| Compound | Space group | System | Functional | Calculated bandgap energy [eV] |
|---|---|---|---|---|
| Ti6Mo2Cu3Ni | I4mm | - | HSEsol | 0.00 |
| Ba2RhPd | R3m, No. 160 | +2.25% uniaxial strain along [1-100], other dimensions held | HISS+SOC | 0.00 |